Calculated properties

1. LaSc$_{2}$In$_{3}$Te$_{6}$ (space group Cm, No. 8): DFT-LDA volume 30.7 Å³ per atom